{"compound": "otherwise clean, 2×1-reconstructed (001) face of silicon with rebonded steps of type SB", "system": "reaction H* + H* → H2(g) (recombinative desorption) at the two atoms of the upper terrace's last dimer (Si-H and Si-H), in-plane supercell area 4.73 nm²", "method": "transition-state theory on r²SCAN+rVV10", "remark": "this method missed its lab check on barriers; the steps were kept buckled, though a level form with spins is lower in some methods", "log10 of the rate constant of crossing the barrier in s⁻¹ (400 °C)": -4.2, "log10 of the rate constant of crossing the barrier in s⁻¹ (600 °C)": -0.1, "log10 of the rate constant of crossing the barrier in s⁻¹ (800 °C)": 2.5, "log10 of the rate constant of crossing the barrier in s⁻¹ (1000 °C)": 4.2}